Calculated properties

r2SCAN+rVV10 gives amorphous HfO2 with 6.7 OH per nm², after adsorbing 1.7 HF per nm² (1.20 nm² cell) (remark: a rebuilt layer, which a real surface needn't reach; from a provisional projection; one patch of a glass that a learned potential made) an average F–Hf ICOHP of added F bonded to 1 Hf of -5.85 eV and a mean ICOBI per F–Hf bond, added F with 1 Hf neighbors of 0.65.